Calculated properties

- bare Ge(001)-2×1 surface, reaction PH3(g) → PH2* + H* (dissociative adsorption; PH2 goes to the Ge atom and H to the Sn atom) at the two atoms of one dimer (bare Ge and bare Sn), 2.56 nm² simulation cell: RPBE//r2SCAN+rVV10 (remark: r2SCAN+rVV10 missed its lab check on barriers) barrier height referenced to the adsorbed state 1.10 eV, E_TS relative to separated reactants 0.68 eV, reverse activation energy 1.14 eV
- C (Fd-3m), Hf on C's site, net spin 0 μB at charge 0 and 1 μB at charge -1: HISS offset ΔQ of the potential energy curve minima for charge states 0 and -1 5.76 amu^½ Å, max. atomic displacement, 0/-1 0.40 angstrom
- gas-phase reaction GaH2(tBu) → GaH3 + Me2C=CH2: ωB97M(2)//PBE0-D3(BJ) (remark: the same calculation in ωB97M-V missed its lab check) enthalpy of activation at 298 K (one step) 137.7 kJ mol⁻¹
- Si (Fd-3m), under a constant hydrostatic pressure of 8 GPa, in tension along [111], other stresses relaxed, stress and strain counted from the hydrostatic state: r2SCAN ε_trans along [1-10] at ε_axial = +15% -2.6 %, ε_trans along [1-10] at ε_axial = +17.5% -2.9 %, ε_trans along [1-10] at ε_axial = +20% -3.2 %, ε_trans along [1-10] at ε_axial = +22.5% -3.7 %, ε_trans along [1-10] at ε_axial = +25% -4.2 %, ε_trans along [1-10] at ε_axial = +27.5% -4.7 %
- low-density a-InGaZnO4 (ρ = 4.75 g/cm³), pristine structure from quench run 4: HSE06 ΔSCF on r2SCAN geometries (remark: such values missed their lab check; a learned potential made the glass) mean O 1s − In 3d core-level binding energy difference minus that of crystalline In2O3 0.04 eV, shift in mean XPS binding energy difference (O 1s − Ga 2p), referenced to crystalline β-phase Ga2O3 -0.14 eV, mean O 1s − Zn 2p core-level binding energy difference minus that of crystalline ZnO -0.22 eV
- clean (0001) surface of cobalt, surface Co atom (bonded to 9 Co, and to S of the adsorbate; 0.1 Å above the adsorbate-free surface's top heavy atom; one of 3 alike) beside reacted EtSH (split into C2H5S (on Co) and H (on Co)), θ = 1.19 nm⁻²: RPBE ΔSCF on r2SCAN+rVV10 geometries (remark: its lab check passed, but had no case like this; its calibration, in a metal, may not carry over; other products may be lower; about the mean of a spin-split line) Co 2p3/2 XPS peak position on a Fermi-referenced binding-energy scale calibrated with one measured line 778.19 eV
- the gas-phase dissociation MoSF2 → MoF2 + S: PBE0-D3(BJ)//ωB97X-D3(BJ) (remark: not checked against measurements) bond dissociation energy (BDE) at 0 K 4.58 eV
- α-cristobalite SiO2(101) with 4.9 OCH3 per nm², recoil ejection of H from the surface, outermost H atom with 1 H-C bond to the surface, recoil along the outward surface normal, 1.63 nm² cell, 0 K: HSE06 on r2SCAN geometries (remark: not checked against measurements) single-point removal energy of neutral H with no geometry optimization 4.73 eV
- cleavage of chlorine from surface-bound AlCl2I, with AlClI and Cl both staying adsorbed, on Al3Ti(110) terminated by aluminum: harmonic transition-state theory on r2SCAN+rVV10//rev-vdW-DF2 (remark: the same calculation in rev-vdW-DF2 missed its lab check on barriers) log10 k_fwd (s⁻¹) at 200 °C 10.3, log10 k_fwd (s⁻¹) at 300 °C 10.8, log10 k_fwd (s⁻¹) at 400 °C 11.1, log10 of the reverse reaction rate per site in s⁻¹ at unit coverages and 300 °C 11.7, log10 of the reaction probability per incident gas molecule at 300 °C 0.0
- vacancy of As in free-standing monolayer arsenene (buckled honeycomb): r2SCAN+rVV10 (remark: such values missed their lab check) (1−/0) level relative to the valence band maximum 1.53 eV, (1−/0) level's depth below the conduction band minimum 0.39 eV, defect level ε(0/-1) with respect to the vacuum level -4.14 eV
- amorphous phase of Ni2Al3, static configuration from a melt quench: PBEsol + Kubo-Greenwood (remark: the same calculation in r2SCAN missed its lab check on glasses; a learned potential made the glass) resistivity at 0 K 109 μΩ-cm
- monoclinic zirconia, Sn dopant on a Zr site, charge +1, spin 1/2, about C1 symmetry, nucleus: Zr with 7 O at 2.04 to 2.25 Å, 2.22 Å from the atom with the most spin: HSE06 quadrupolar coupling constant of ⁹¹Zr -17.8 MHz, electric field gradient asymmetry parameter 0.89, Voronoi atomic spin population ρ -0.012 electrons, atomic s spin population ρ_s (PAW sphere) -0.002 electrons, atomic p spin population ρ_p (PAW sphere) -0.001 electrons, d contribution to the site's PAW-sphere spin magnetisation -0.009 electrons
- [MoF4(OH)(H2O)]⁻ dissolved in water, octahedral, spin multiplicity 3: ωB97M-V/SMD//B3LYP-D4 with no outer waters Mo–F Wiberg bond index (min) 0.51, largest Mo–F Wiberg bond order 0.57, WBI(Mo–OH) 0.82, WBI for the Mo–O_water bond 0.29
- H loss from BHOCH(CH2N(CH3)2)(CH3)* to give BOCH(CH2N(CH3)2)(CH3)* + H* on the Cu(111) facet: harmonic transition-state theory on RPBE//rev-vdW-DF2 log10 k_fwd (s⁻¹) at 200 °C 9.9, log10 k_fwd (s⁻¹) at 300 °C 10.5, log10 k_fwd (s⁻¹) at 400 °C 11.0, log10 of the reverse reaction rate per site in s⁻¹ at unit coverages and 300 °C 9.8
- freestanding (111)-oriented monoclinic HfO2 (P21/c) thin film with a thickness of 5 cation layers, 1 added O (peroxo) per side per 49 Å² cell: one-shot HSE06 on r2SCAN+rVV10 orbitals and geometries (remark: not checked against measurements; the k-mesh can miss a band edge) average ionization potential of the two surfaces 7.59 eV, electron affinity χ (two-surface average) 2.40 eV, calculated energy gap (counting any surface states) 5.19 eV
- rhenium (P6_3/mmc, #194), Zn substituting for Re at the I2 intrinsic stacking fault on (0001): r2SCAN (remark: not checked against measurements; the reference site may not be converged) E_seg at the site nearest the fault plane, negative for binding 0.136 eV, ΔE_seg (most favorable site near the fault, negative = segregation favored) 0.005 eV
- amorphous SiBCN with 8% H (modelled as Si28B24N54C8H10), reaction B-N + H2O → B-OH + H-N of one molecule with one B-N bond, at one 1.46 Å bond picked for a low transition state, with the attacked B bonded to 2 N and 1 C, and the leaving N to 1 B and 2 Si at angles of 109° and 114° to the bond: rev-vdW-DF2 on r2SCAN+rVV10 geometries (remark: barely checked against measurements; the glass is a bond-switching model; this glass's gap and easiest reactions may be those of defects; probably about 0.2 eV too low, to judge by coupled cluster on molecules; the attacked bond doesn't fully break) transition state energy E_TS (referenced to the free gas and pristine glass) 0.06 eV, transition-state energy above the molecule's lowest state beside the bond 0.77 eV
- the gas-phase reaction GeCl2(OiPr)2 → GeCl2(OiPr) + OiPr: CCSD(T)//PBE0-D3(BJ) (remark: not checked against measurements) bond dissociation enthalpy (BDE) at 298 K 386.4 kJ mol⁻¹
- amorphous oxide with a metal composition of In:Ga:Zn = 1:3:2, Ga atom (neighbours O at 1.85, 1.89 and 1.92 Å; nearest metal Ga at 2.85 Å; 1.82 Å from the defect) with the most spin in its sphere at an O vacancy holding one H (charge 0; as H on metal; the missing O was bonded to 2 Ga and 1 Zn; nearest metals Ga at 1.7 Å, Ga at 1.8 Å, Zn at 2.0 Å, Ga at 3.5 Å and Zn at 3.6 Å): HSE06 on r2SCAN geometries (remark: not checked against measurements; a learned potential made the glass; this method's Ga and In couplings were 30 to 70% too small in two measured radicals; the isotropic part lacks core polarization; this form is never the stable one in HSE06) Ga-69 isotropic HFCC 2934 MHz, gallium-69 principal hyperfine value of least magnitude 2849 MHz, ⁶⁹Ga hyperfine tensor eigenvalue of second-largest magnitude 2850 MHz, ⁶⁹Ga HFC tensor principal value of greatest magnitude 3101 MHz
- gaseous AlCl3(PMe3), name: trichloro(trimethylphosphine)aluminium: ωB97X-D3(BJ) Hirshfeld charge of the aluminum atom 0.32 e, Hirshfeld charge on each Cl atom -0.25 e, Hirshfeld charge on the trimethylphosphine ligand 0.43 e
- beta-silicon nitride, Sb dopant on a N site, charge +1, spin 1/2, on the N site with 3 Si at a mean 1.74 Å, about Cs symmetry, nucleus: N with 3 Si at 1.72 to 1.76 Å, 2.87 Å from the atom with the most spin, mean of 2 alike: HSE06 (remark: this charge is never the stable one) ¹⁴N isotropic hyperfine coupling constant 12.2 MHz, b(¹⁴N) in A∥ = a + 2b 2.69 MHz, ¹⁴N NQCC -2.46 MHz, electric field gradient asymmetry parameter 0.40, Voronoi atomic spin population ρ 0.052 electrons, atomic s spin population ρ_s (PAW sphere) 0.004 electrons
- amorphous oxide with a metal composition of In:Ga:Zn = 1:1:2, In atom (bonded to 6 O at 2.12 to 2.30 Å), pristine structure from quench run 6: r2SCAN (remark: such values missed their lab check, which had only other elements; a learned potential made the glass) ¹¹⁵In quadrupolar coupling constant C_Q -128 MHz, quadrupolar asymmetry parameter η_Q 0.75
- Hf2Si (I4/mcm), interstitial O: RPBE + defect scattering theory (remark: not checked against measurements) orientationally averaged specific residual resistivity (dilute limit) 37.6 μΩ cm per at.%
- GaAs (F-43m) with Si on 6.25% of the Ga sites (1.4×10²¹ cm⁻³), periodic array of neutral dopants, at the undoped r2SCAN lattice, no spin-orbit coupling: r2SCAN (remark: not checked against measurements; the sampled k-points may miss some valleys) height of the Fermi level above the conduction band bottom in the undoped crystal with the same free-electron density and a uniform neutralising background 0.868 eV